1. MoSeS [Pnma], (100) slab: r2SCAN+D4 surface formation energy 0.16 J/m²
2. Y3InC [Pm-3m]: r2SCAN K_0 83 GPa